Simulation summary

TlMoOCl4 [C2], +1.5% biaxial strain in the (100) plane by vdW-DF-C09 -> magnetic moment per atom 0.14 μB/atom
scandium tantalum oxide (ScTaO4) [Cmmm] by HISS -> B_0 220 GPa